First-principles data

compound & symmetry & functional & average volume per atom [Å³ per atom] \\
\hline
VBeH & Cmcm, orthorhombic & r2SCAN & 7.6 \\
AgPd3F9 & C2/c, monoclinic & r2SCAN & 15.5 \\
LaGa2Al4 & Cmmm, orthorhombic & r2SCAN & 19.2 \\
K4PaNp3O12 & C2/m, monoclinic & r2SCAN & 16.0 \\
Ta4ZnC3 & P63/mmc, hexagonal & r2SCAN & 12.7 \\
RaNiH6 & R-3m & r2SCAN & 11.9 \\
Ti4NiC2 & Cmcm, orthorhombic & r2SCAN & 12.4 \\
La2Zn3Sn3 & Pmmm & r2SCAN & 24.6 \\
RaCoTeO6 & C2, monoclinic & r2SCAN+U & 14.9 \\
TiNbCAs & P63mc & r2SCAN & 13.8 \\
Nb2Ru5Ir & Pbam, orthorhombic & r2SCAN & 14.6 \\
CsPdRu2O8 & C2/m & r2SCAN & 16.9 \\